Calculated properties

Ag$_{2}$Cu$_{3}$Al$_{2}$ intermetallic (space group #156), In atom occupying an Al lattice site (In$_\text{Al}$) (site 3 of 4), 6.25% In doping
functional: vdW-DF3-opt2
N(E) within ~0.4 eV of E$_{F}$: 0.263 states/eV per atom

barium iridium oxide BaIrO$_{3}$ (space group #15), Bi atom occupying a Ba lattice site (Bi$_\text{Ba}$) (10-fold site), on 1 of 6 sublattice sites
functional: TM
N(E) within ~0.4 eV of E$_{F}$: 0.541 states/eV per atom